Calculated properties

compound	space group	functional	E_form [eV atom⁻¹]
Cu2PtTe6	P-31m	r2SCAN+rVV10	-0.15
K3InCr2Cl9	P-3m1	r2SCAN+U+rVV10	-1.65
CrMn2Zn	Fm-3m	r²SCAN	-0.07
La3Pd2Cu	P2_1/m	r²SCAN	-0.61
Ba2Rh3PdSn4	P-4m2	r²SCAN	-0.65
Tl2GeTe5	P4/mbm	r2SCAN+rVV10	-0.19
KTbTeSe	R3m	r2SCAN+rVV10	-1.85
C20H14CuN10O14S4	P-1	r2SCAN+rVV10	-0.09
CaRhGe2	Immm	r²SCAN	-0.68
Rb3KNp2Te6	C2/m	r2SCAN+rVV10	-1.24
W3Ru	Pm-3n	r²SCAN	0.11
CaY2CBi	P4/mmm	r²SCAN	-0.67